{"formula": "Ga₄P₃As", "sg": "P3m1, No. 156", "case": "+1% biaxial strain in the (11-20) plane, other dimensions held", "xc": "GGA-PBEsol", "remark": "doubtful", "static dielectric constant": 13}
{"formula": "Ti4WNi3", "sg": "P4/mmm", "xc": "SevenNet-l3i5 (machine-learned potential)", "remark": "doubtful: it relaxed to a cell whose proportions differ from the given one's by over 8%", "elastic constant C44 [GPa]": 33.74, "Poisson's ratio (Hill average)": 0.427, "longitudinal speed of sound in a polycrystal [km/s]": 5.027, "transverse speed of sound in a polycrystal [km/s]": 1.791, "elastic Debye temperature [K]": 250.2}
{"formula": "intermetallic RuRh₃Pt₄", "sg": "P4/mmm, No. 123", "xc": "HSE12", "volume [Å³ per atom]": 14}
{"formula": "magnesium cadmium mercury selenide MgCd₂HgSe₄", "sg": "I-42m, No. 121", "case": "+2.4% biaxial strain in the (001) plane", "xc": "DD-r2SCANH", "computed smallest direct gap [eV]": 1.757}
{"formula": "potassium indium bromide K₃InBr₄", "sg": "I4/mmm, No. 139", "case": "+2.4% biaxial strain in the (001) plane", "xc": "PET-OMat-S (machine-learned potential)", "volume [Å³ per atom]": 39}
{"formula": "intermetallic CrRh₄CuGa₂", "sg": "P4/mmm, No. 123", "case": "at 2.5 GPa", "xc": "HSE", "net magnetic moment [μB per atom]": 0.0}
{"formula": "intermetallic ScTiAl₆", "sg": "P-6m2, No. 187", "xc": "r²SCAN", "computed band gap [eV]": 0.0}
{"formula": "NiAu2Si", "sg": "I4/mmm", "xc": "HSE", "density of states within about 0.2 eV of the Fermi level [states/eV per atom]": 0.346, "mean Fermi velocity [10⁵ m/s]": 8.496}
{"formula": "intermetallic Ru₂AlSn", "sg": "P4/mmm, No. 123", "xc": "PET-OMAD-S (machine-learned potential)", "shear modulus (Hill average) [GPa]": 98.96, "Young's modulus (Hill average) [GPa]": 254.6, "highest zone-centre vibration of the computed cell [cm⁻¹]": 282.8, "energy of mixing from RuAl and RuSn in the Pm-3m structure [meV/atom]": -10.38, "Poisson's ratio (Hill average)": 0.287, "longitudinal speed of sound in a polycrystal [km/s]": 5.806}
{"formula": "intermetallic Ga₃Al₂Bi₅", "sg": "C2, No. 5", "xc": "HSE", "volume [Å³ per atom]": 32}
{"formula": "intermetallic MgYAl", "sg": "P6₃/mmc, No. 194", "xc": "DFT-LDA", "density of states within about 0.2 eV of the Fermi level [states/eV per atom]": 0.767}
{"formula": "HfZr4Au", "sg": "P4/mmm", "xc": "r2SCAN+SOC", "volume [Å³ per atom]": 22}
{"formula": "tin silicide SnSi₅", "sg": "Imm2, No. 44", "case": "-1.5% uniaxial strain along [001]", "xc": "GGA-PBEsol", "volume [Å³ per atom]": 22}
{"formula": "intermetallic K₂SrMgBi₂", "sg": "P-4m2, No. 115", "xc": "mBJ", "mean electron effective mass [electron masses]": 0.17}
{"formula": "Bi₂S₂ICl", "sg": "Pm, No. 6", "xc": "HSE06+D3(BJ)", "computed band gap [eV]": 2.2}
{"formula": "rubidium magnesium mercury fluoride Rb₂MgHgF₆", "sg": "Fm-3m, No. 225", "xc": "PET-MAD-S 1.6 (machine-learned potential)", "bulk modulus [GPa]": 66}
{"formula": "CaLi₂SiSTe₃", "sg": "Cm, No. 8", "xc": "evGW@r2SCAN", "computed band gap [eV]": 2.7}
{"formula": "CGe₇", "sg": "P3m1, No. 156", "xc": "GGA-PBEsol", "volume [Å³ per atom]": 20}
{"formula": "RbTaF3", "sg": "Pm-3m", "case": "-2.25% biaxial strain in the (001) plane", "xc": "r²SCAN", "computed band gap [eV]": 0.0}
{"formula": "strontium calcium oxide SrCa₃O₄", "sg": "Pm-3m, No. 221", "xc": "HSE", "computed smallest direct gap [eV]": 5.022}
{"formula": "AlGa₃S₄F₄", "sg": "P3m1, No. 156", "xc": "HSE06+D3(BJ)", "lowest optical phonon at the zone centre (negative if imaginary) [cm⁻¹]": 73.23}
{"formula": "Ga₃AlP₃Sb", "sg": "Cm, No. 8", "xc": "GGA-PBEsol", "remark": "without LO-TO splitting", "highest zone-center phonon frequency [cm⁻¹]": 412}
{"formula": "CaGaInS4", "sg": "P4/nbm", "xc": "SevenNet-0 (machine-learned potential)", "elastic constant C44 [GPa]": 10.21, "Poisson's ratio (Hill average)": 0.385, "longitudinal speed of sound in a polycrystal [km/s]": 3.643, "transverse speed of sound in a polycrystal [km/s]": 1.576, "elastic Debye temperature [K]": 184.3}
{"formula": "intermetallic RuIr₇", "sg": "Fm-3m, No. 225", "xc": "PET-OMat-S (machine-learned potential)", "formation energy [eV per atom]": 0.0}
{"formula": "aluminum nitride AlN", "sg": "R3m, No. 160", "case": "+1.6% uniaxial strain along [0001]", "xc": "DSH", "computed band gap [eV]": 6.3, "measured": "unstrained AlN (2H, P63mc): band gap 6.2 eV (300 K)"}
{"formula": "Al4N3P", "sg": "Cm", "xc": "HSE", "shortest distance from P to its first shell of neighbours [Å]": 2.189, "longest distance from P to its first shell of neighbours [Å]": 2.230}
{"formula": "magnesium vanadium oxide MgVO₃", "sg": "Cmcm, No. 63", "case": "+0.8% biaxial strain in the (100) plane", "xc": "PET-OMat-S (machine-learned potential)", "lowest optical phonon at the zone centre (negative if imaginary) [cm⁻¹]": 97.80}
{"formula": "MgGeN2", "sg": "R-3m", "case": "-0.5% uniaxial strain along [11-20]", "xc": "GGA-PBEsol", "volume [Å³ per atom]": 9}
{"formula": "YScN2", "sg": "Pmmn", "case": "+1.5% biaxial strain in the (001) plane, other dimensions held", "xc": "PET-OMat-S+D3(BJ) (machine-learned potential)", "lowest optical phonon at the zone centre (negative if imaginary) [cm⁻¹]": 57.16}
{"formula": "intermetallic CaMgGa₂Al", "sg": "I-4m2, No. 119", "xc": "GGA-PBEsol", "density of states within about 0.2 eV of the Fermi level [states/eV per atom]": 0.247, "shear modulus (Hill average) [GPa]": 42.88, "Young's modulus (Hill average) [GPa]": 102.8, "elastic constant C11 [GPa]": 104.1, "elastic constant C12 [GPa]": 35.31, "elastic constant C13 [GPa]": 24.99}
{"formula": "intermetallic Hf₃Ru₂Cu", "sg": "P4/mmm, No. 123", "xc": "r2SCAN+rVV10", "volume [Å³ per atom]": 17}
{"formula": "ZnGaPS", "sg": "R3m", "xc": "r²SCAN", "lattice constant a [Å]": 3.834, "lattice constant c [Å]": 18.83, "density [g/cm³]": 4.118, "mean distance to the nearest neighbour [Å]": 2.340}